First-principles data

PET-OMat-S (machine-learned potential) run on NbVO4 in Cmmm, No. 65, under biaxial strain of +2% in the (010) plane finished: E_strained − E_unstrained = 13.93 meV per atom, average in-plane normal stress (+ tensile, − compressive) = 9.204 GPa
GFN1-xTB (tight binding) run on SnGe3 in P3m1, No. 156, under biaxial strain of +0.5% in the (11-20) plane finished: E_strained − E_unstrained = 0.453 meV per atom, average in-plane normal stress (+ tensile, − compressive) = 0.541 GPa
PBEsol run on CuPt-ordered In2AsSb, under biaxial strain of +0.5% in the (10-10) plane finished: E_strained − E_unstrained = 0.410 meV per atom, average in-plane normal stress (+ tensile, − compressive) = 0.425 GPa
rigid-ion Morse (force field) run on ZnMgO2 in P3m1, No. 156, +3% biaxial strain parallel to (11-20), zero out-of-plane strain finished: E_strained − E_unstrained = 17.53 meV per atom, average in-plane normal stress (+ tensile, − compressive) = 7.428 GPa
PBE run on HgCd6Te7 in R3m, No. 160, +1.5% axial strain in the [0001] direction finished: E_strained − E_unstrained = 1.193 meV per atom, axial stress under uniaxial loading (tensile positive) = 0.712 GPa
PET-MAD-S 1.6 (machine-learned potential) run on TiHfSr2O6 in P4/mmm, No. 123, under biaxial strain of -1.6% in the (001) plane finished: E_strained − E_unstrained = 8.708 meV per atom, average in-plane normal stress (+ tensile, − compressive) = -6.911 GPa
PET-OMat-S (machine-learned potential) run on Sn3Ge2SiN8 in Pm, No. 6, under biaxial strain of +2% in the (001) plane finished: E_strained − E_unstrained = 7.954 meV per atom, average in-plane normal stress (+ tensile, − compressive) = 4.330 GPa
GFN1-xTB (tight binding) run on fcc palladium, under biaxial strain of -1% in the (001) plane finished: E_strained − E_unstrained = -0.188 meV per atom, average in-plane normal stress (+ tensile, − compressive) = -0.248 GPa
PET-MAD-S 1.6 (machine-learned potential) run on H2YGaO4 in Pm, -1% biaxial strain in the (001) plane finished: E_strained − E_unstrained = 1.186 meV per atom, average in-plane normal stress (+ tensile, − compressive) = -2.045 GPa
PET-MAD-S 1.6 (machine-learned potential) run on TiTaRu2 in P4/mmm, +3% shear strain between [100] and [001] finished: E_strained − E_unstrained = 3.756 meV per atom, τ = 2.594 GPa
PBE+D3(BJ) run on 2H-tungsten(IV) selenide in P6_3/mmc, No. 194, under biaxial strain of +1% in the (0001) plane finished: E_strained − E_unstrained = 2.640 meV per atom, average in-plane normal stress (+ tensile, − compressive) = 2.261 GPa
PET-OMAD-S (machine-learned potential) run on AuRbSe in Cmcm, No. 63, [001], [010] shear strain component = +3% finished: E_strained − E_unstrained = 1.068 meV per atom, τ = 0.370 GPa